DFT results

crystal; space group; system; theory; remark; result
amorphous TiO2 with 4.1 OH per nm²; -; "reaction O-[C4H12NSi]* + TiCl4 → O-TiCl3* + [C4H12NSi]Cl* at a full inhibitor layer of bis(dimethylamino)dimethylsilane (bound by SiMe2(NMe2)2 + H* → SiC4H12N* + C2H7N; 2.0 per nm²), 1.46 nm² cell"; optB88-vdW//r2SCAN+rVV10; "not checked against measurements; one patch of a glass that a learned potential made"; "ETS relative to the separated reactants 0.28 eV; activation energy from the adsorbed state 1.02 eV; reaction energy from the separated reactants to the adsorbed products -0.55 eV"
a shorted capacitor of polar (Pca21) Hf0.5Zr0.5O2 (001) between Mo(001) electrodes; -; 8 cation planes thick, ordered alloy, bcc Mo strained to fit the film, abrupt single-domain model, polarization counted from cubic fluorite, at the interface that the polarization points toward; r2SCAN+rVV10; "not checked against measurements; the electrode is strained by up to 5.6%"; "vertical distance between the outermost film cations and the electrode's surface plane 2.37 Å; Δz_buckling (first electrode layer) 0.24 Å; total Bader charge in the interface-side half of the electrode slab 0.16 e/nm²; ⟨q_Bader⟩ of the film's outermost O atoms -1.29 e; maximum vertical offset Δz of the film's O from its outermost cations (positive toward the electrode) 0.65 Å"
amorphous In-Ga-Zn oxide (In:Ga:Zn = 1:3:6); -; "H atom (neighbours Zn at 1.67 Å (which has 3 O), In at 2.32 Å (5 O); nearest O at 2.72 and 2.74 Å) at an O vacancy holding one H (charge 0; as H on metal; the missing O was bonded to 1 In, 2 Ga and 1 Zn; nearest metals Ga at 1.7 Å, Ga at 1.9 Å, Zn at 1.9 Å, In at 2.6 Å and Ga at 3.2 Å)"; HSE06 on r2SCAN geometries; "a learned potential made the glass; this form is never the stable one in HSE06"; s-projected atomic spin population (PAW sphere) 0.056 electrons
the aqueous cleavage of the Si-Si bond of SiH2(OH)-Si(SiH3)(GeH3)2 (a cluster model of SiGe) by water; -; 3 further explicit waters, in pure water, direct path with no adduct; ωB97M-V/SMD//B3LYP-D4; this method missed its lab check; "G_rel of the reactant complex (RC) at 25 °C, with the infinitely separated reactants set to zero 16.1 kJ mol⁻¹; Gibbs energy of the first transition state relative to the separated reactants (Si-O forms, Si-Si breaks and 2 H transfers, 25 °C) 83.2 kJ/mol; Gibbs energy with respect to the infinitely separated reactants of the intermediate with the bond cleaved and a new group attached to the centre at 25 °C 55.2 kJ mol⁻¹; relative free energy of the second transition structure (H transfer) at 25 °C, with the sum of the isolated reactants set to zero 55.6 kJ mol⁻¹; Gibbs free energy of the product complex relative to the separated reactants at 25 °C -73.6 kJ mol⁻¹"
surface reaction O3(ads) → O2(ads) + O(ads) on Ru(0001) precovered with 1.3 ethylcyclopentadienyl groups per nm²; -; simulation cell of 1.59 nm² in the surface plane; harmonic transition-state theory on r2SCAN+rVV10//rev-vdW-DF2; "the same calculation in rev-vdW-DF2 missed its lab check on clean surfaces' barriers; an adsorbed state may be short-lived; only a state on top of the layer, and a chemisorbed one may have been missed; no saddle, as the path falls straight to the products; may be too fast, as any rise to the separated fragments isn't counted; a reactant or product has no intact minimum; further bonds break past the saddle"; log10 of the reverse rate coefficient in s⁻¹ per surface site at 300 °C, for unit coverages of the reacting species 1.0
gaseous GaH2(nPr); -; -; PBE0-D3(BJ); -; "dipole moment μ 0.91 D; E(HOMO) -7.48 eV; calculated HOMO-LUMO separation 6.13 eV; ZPE correction to the electronic energy 278.5 kJ mol⁻¹; standard entropy S° at 298 K 345 J/(mol K); calculated harmonic wavenumber of the strongest IR absorption band 1956 1/cm"
InGaZnO4; No. 10; defect pair of Ga on the Zn site and an O vacancy, ordered-cation model, O site with local environment In×3, Zn×1, mean 2.12 Å, N↑ − N↓ equivalent to 0 μB at q = +3 and 1 μB at q = +2; HSE06 hybrid DFT; "one charge is never the lowest (negative U); the pair isn't bound at some charges; such energies were too low in their lab check"; "vertical photoionization energy for electron emission from charge state +2 1.55 eV; vertical emission energy for radiative hole capture at charge state +2 1.47 eV"
the gas-phase dissociative ionization e⁻ + Nb(OEt)5 → Nb(OEt)4 + OEt⁺ (rearranged) + 2 e⁻; -; -; PBE0-D3(BJ)//ωB97X-D3(BJ); not checked against measurements; reaction threshold energy from thermochemistry at 0 K 10.06 eV